DFT results

crystal  symmetry  case  functional  remark  result
amorphous In-Zn-O with In:Zn = 1:2  -  Zn atom (neighbours O at 1.85, 1.88 and 1.95 Å; nearest metal Zn at 2.90 Å; 2.43 Å from the defect) at an O vacancy (charge +2; the missing O was bonded to 2 In and 2 Zn; nearest metals In at 2.2 Å, Zn at 2.3 Å, Zn at 2.4 Å, In at 2.6 Å and Zn at 3.4 Å)  r2SCAN  such values missed their lab check; a learned potential made the glass; includes a lasting rearrangement of the glass  C_Q(⁶⁷Zn) 53.5 MHz; EFG tensor asymmetry 0.45
CO on Se's site in free-standing monolayer 2H-WSe2  -  -  HSE06  such values missed their lab check  (+/0) thermodynamic transition level above the valence band edge -0.20 eV; (+/0) thermodynamic transition level below the conduction band edge 2.28 eV; ε(+1/0) vs. vacuum -5.67 eV; (0/−) thermodynamic transition level above the valence band edge 1.22 eV; (0/−) thermodynamic transition level below the conduction band edge 0.86 eV; ε(0/-1) vs. vacuum -4.26 eV
TiO2/SiO2 superlattice (rutile phase, (001) stacking)  -  layers alternately 3 and 3 cation planes thick, stress-free, space group Amm2, a ≤ b in the ideal rutile setting  LDA  the same calculation in r2SCAN+rVV10 missed its lab check; the cell is polar, so this may be a frozen ferroelectric's response; undoped rutile TiO2 comes out much too soft  frequency of the soft mode polarized along a 136 1/cm; soft phonon frequency for polarization along b 136 1/cm; c-axis soft-mode frequency 331 1/cm; soft-mode fraction of the ionic dielectric tensor component ε_ion,aa 0.18; b-axis soft-mode contribution normalized to the b-axis ionic dielectric constant 0.18; soft-mode dielectric strength normalised to the sum over all polar phonons (E ∥ c) 0.20
Cu  Fm-3m  biaxial tension, εxx = εyy, σzz = 0, z ⊥ (111)  RPBE  not checked against measurements; in r2SCAN an instability sets in before the peak  theoretical biaxial strength at the first true-stress peak 12.6 GPa; biaxial ε_eng at σ_peak 14 %
c-BN  -  O dopant on a N site, charge 0, spin 1/2, about Td symmetry, nucleus: N with 4 B at 1.56 to 1.57 Å, 3.88 Å from the atom with the most spin, mean of 12 alike  PBEsol on HSE06 geometries  this charge is never the stable one; may not be the lowest state of this charge; not fully relaxed; the cell is far too small for this state  a_iso(¹⁴N) 12.3 MHz; dipolar hyperfine coupling T of ¹⁴N (A∥ = A_iso + 2T) 0.00 MHz; CQ(¹⁴N) 0.04 MHz; Voronoi spin population of the atom 0.004 electrons
bare ruthenium(0001)  -  reaction Hf(MeCp)2Me(OMe) → Hf(MeCp)2(OMe)* + Me* (Hf(MeCp)2Me(OMe) = methoxo(methyl)bis(methylcyclopentadienyl)hafnium) at a full inhibitor layer of bis(dimethylamino)dimethylsilane (bound by SiMe2(NMe2)2 → SiC6H17N2* + ½ H2; 1.9 per nm²), 10 Pa gas pressure, 1.57 nm² cell  transition-state theory on rev-vdW-DF2//r2SCAN+rVV10  not checked against measurements; an unconfirmed saddle; the inhibitors move aside, over an unknown barrier; with estimated vibrations  log10 of the forward rate constant from the adsorbed state (s⁻¹) at 250 °C -5.8
Si–O bond cleavage in SiF3-OSi(OH)3 (a cluster model of SiO2) by NH2O⁻ in aqueous solution  -  3 extra explicit H2O, [etchant] = 1 M, associative pathway  LC-ωPBE-D3(BJ)/SMD//B3LYP-D4  this method missed its lab check  ΔG(separated reactants → product complex) at 25 °C -79.8 kJ/mol
aqueous [Si(C2H3NO2)(OH)3]⁻  -  trigonal bipyramidal, singlet, ligand bound by 1 O on N and 1 carbonyl O; ligand, in any protonation state: acetohydroxamate  ωB97M-V/SMD//B3LYP-D4 with no outer waters  -  highest occupied molecular orbital (HOMO) energy -8.657 eV; LUMO eigenvalue (state may have diffuse character) 0.816 eV; solvation energy ΔE_solv in implicit solvent -279.4 kJ/mol; dipole moment (origin at the center of mass) 1.47 D
one Ar atom on free-standing monolayer h-BN with a ten-atom hole (two fused rings) whose 8 rim atoms each carry one H  -  the relaxed defect's two sides differ, and one is called the upper  HSE06-D3(BJ) on r2SCAN+rVV10 geometries  r2SCAN+rVV10 missed its lab check on the few such cases measured  adsorption energy (in its physisorption well on the upper side, negative if bound) -0.098 eV
OH-terminated 4H-SiC(0001) (one OH per surface Si atom)  -  reaction O-H* + SiMe3(NMe2) → O-SiMe3* + HNMe2 (SiMe3(NMe2) = (dimethylamino)trimethylsilane), slab cell with a surface area of 0.98 nm²  ωB97M-V//r2SCAN+rVV10  not checked against measurements; on the hexagonally stacked one of this polytype's two terraces  ΔE_rxn (separated reactants → adsorbed products) -0.88 eV; ΔE_rxn (separated reactants → separated products) -0.47 eV; energy required to desorb the gaseous product 0.42 eV
Al  Fm-3m  O interstitial migration, at the highest-energy saddle point for 3D diffusion, O coordinated by 4 Al  r2SCAN  -  d_min(O-Al) 1.80 Å; distance from O to the nearest ideal Al lattice site 1.50 Å; O jump distance 1.99 Å
initially bare TiN(100), after adsorbing 11.2 H per nm²  -  0.71 nm² cell  r2SCAN+rVV10  a rebuilt layer, which a real surface needn't reach  mean Bader charge before modification of surface Ti bonded to 1 H of the added atoms 1.82 e; mean net atomic charge (Bader) after modification, surface Ti with 1 added H neighbors 1.72 e; mean interatomic distance, prior to modification, along the Ti–N back bonds that stay intact, for surface Ti binding 1 added H 2.096 Å; mean Ti–N back-bond length after modification, intact back bonds of surface Ti bonded to 1 added H 2.087 Å